| compound | symmetry | theory | remark | result |
|---|---|---|---|---|
| MgAg2Sn | #59 | PBE | - | bulk modulus B0 65 GPa |
| NaErCl4 | #13 | HSE06 | 4f levels left out | computed electronic band gap 6.3 eV |